defect in Si with 4 extra O and 1 missing Si (structure 424726) by PBEsol -> energy from the start -0.75 eV